Compound; Case; Functional; Remark; log_10 k(100 °C) for barrier crossing by the adsorbed reactant (k in s⁻¹); log_10 k(200 °C) for barrier crossing by the adsorbed reactant (k in s⁻¹); log_10 k(300 °C) for barrier crossing by the adsorbed reactant (k in s⁻¹); log_10 k(400 °C) for barrier crossing by the adsorbed reactant (k in s⁻¹)
α-cristobalite SiO2(101) with 4.9 single silanols per nm²; "reaction Y-O-H* + ZrCl4 → Y-O-ZrCl3* + HCl (next cycle's ligand exchange; following O-H* + YCp3 → O-Y(C5H5)2* + CpH and then O-Y(C5H5)2* + H2O → O-Y(C5H5)(OH)* + CpH and then O-Y(C5H5)(OH)* + H2O → O-Y(OH)2* + CpH; the grafted Y is bonded to three O and one OH of the surface), 1.63 nm² cell"; transition-state theory on rev-vdW-DF2//r²SCAN+rVV10; "r2SCAN+rVV10 missed its lab check on barriers; a surface group had already gained or lost an atom, unlike in the equation; the products lie above the transition state; the starting fragment isn't quite the equation's"; -0.9; 1.9; 3.7; 5.0